With MGGAC, we obtain for the (110) surface of TaIrZn2 [F-43m] (10.9 Å film) a work function Φ of 4.76 eV.

With DFT (LDA), we obtain for V4Ni3 [P6/mmm] a near-Fermi-level density of states (DOS, window half-width ≈ 0.4 eV) of 1.139 states/eV per atom.

With HSE12s, we obtain for VTaO₄ [C2/m, No. 12] a theoretical width of the largest electronic gap close to EF of 3.895 eV, a theoretical HOMO-LUMO gap of 3.895 eV and a largest on-site spin moment of 1.610 Bohr magnetons.

With DFT-r2SCAN, we obtain for a Li atom occupying a Si lattice site (LiSi) in Co₃Si [P6₃/mmc, No. 194] (16.7% Li doping) a spin polarization P close to the Fermi level of -62.26 % and a largest on-site spin moment of 1.747 Bohr magnetons.

With DFT-HSE06, we obtain for the BaLaPd₂Sb₂(11-20) surface [P-3m1, No. 164] (9.1 Å thick) (remark: doubtful: it includes the strain energy of another functional's geometry) an E_surf of 0.84 J/m2.

With r2SCAN-L, we obtain for Ca₄Fe₄P₄CN₃ [I4mm, No. 107] a near-Fermi-level density of states (DOS, window half-width ≈ 0.4 eV) of 0.455 states/eV per atom.

With DFT-PBEsol, we obtain for a neutral Pt vacancy (next to 6 Ag and 6 Pt) in Pt7Ag5 [C2/m] (36-atom cell, Ag-rich) a formation energy of 1.79 eV.

With rSCAN, we obtain for MoWPd₂Pt₂ [Pmm2, No. 25] (remark: doubtful: it includes the strain energy of another functional's geometry) a formation energy from the elements of -0.24 eV atom⁻¹.

Calculations on the (001) surface of ZrPdSb [Pnma] (15.8 Å film) with mBEEF (remark: doubtful: it includes the strain energy of another functional's geometry) yield an E_surf of 1.49 J/m2.

Calculations on the V₄Cr₃(010) surface [Cm, No. 8] (5.8 Å thick) with r2SCAN+rVV10 yield a work function Φ of 4.14 eV.

With DFT-PBEsol, we obtain for the UPdSn(10-10) surface [P6₃/mmc, No. 194] (17.0 Å thick) a ⟨dNN⟩ of 2.787 angstrom, a vertical distance between the film's topmost and bottommost nuclei of 15.70 angstrom and a closest atom–atom distance of 2.689 angstrom.

With PET-OMat-S (machine-learned potential), we obtain for Cu₂CdGeSSe₃ [Cm, No. 8] a formation energy from the elements of -0.36 eV atom⁻¹.